DFT results

[r²SCAN+rVV10] SbSe2 (space group #164): luminous transmittance of a 10 nm thick film = 49 %, hyperbolic bandwidth = 0.14 eV, average interband ε₂ between 800 and 2500 nm = 2.8